Simulation summary

We ran HSE06 on substitutional indium on the iron site in FeNiPt₂ [P4/mmm, no. 123] (substitution level 1/8) (remark: doubtful: the run may have ended in a false, metastable or unconverged electronic or spin state) and found that its electronic density of states near the Fermi level (within about 0.4 eV) is 0.255 states/eV per atom and its spin polarization around the Fermi energy is -29.36 %.
We ran PBEsol on the (100) surface of Mg2LaPt2 [I4/mmm] (6.1 Å film) and found that its E_surf is 1.18 J/m2.
We ran PBEsol on the Rh₃V₂(010) surface [Immm, no. 71] (film thickness 5.4 Å) (remark: doubtful: the cell's symmetry or starting geometry may have kept it from a lower structure) and found that its E_surf is 3.12 J/m2.
We ran LDA on a neutral vanadium antisite on the tellurium site (site 5 of 5) in Mo₂S₃Te₅V₂ [P3m1, no. 156] (relative to the pure elements, supercell of 36 atoms) (remark: doubtful: it includes the strain energy of another functional's geometry) and found that its defect formation enthalpy ΔHf is 2.01 eV.
When a slab model of the (110) surface of Ba₃Ge₄Zn₂ (ca. 8 Å thick, in the ordered crystal's own setting, outermost Zn sites occupied by Cd) is calculated with HSE06, the E_vac − EF is 2.93 eV.
When a neutral Sc vacancy (site 2 of 3) in Sc2Se3 [P-31c] (40-atom cell) is calculated with r2SCAN, the average outward displacement of the defect's nearest neighbors is 0.031 Å and the greatest distance moved by any host atom is 0.239 Å.
When HfZrN [P2/m] is calculated with PET-OMAD-S (machine-learned potential), the Debye temperature from elastic constants is 375.1 K.
When P substituting for Te in BeTe [F-43m] (1 in 27) is calculated with MACE-MPA-0 (machine-learned potential), the energy of substitution is 0.43 eV.